DFT results

## HfNiPb5 in P4/mmm
TPSS results
near-Fermi-level density of states (DOS, window half-width ≈ 0.2 eV): 0.652 states/eV per atom

## Fe7Co in Cmmm
r2SCAN results
near-Fermi-level density of states (DOS, window half-width ≈ 0.2 eV): 0.633 states/eV per atom
spin polarization around the Fermi energy: -59.90 %
maximum local spin moment: 2.813 μ_B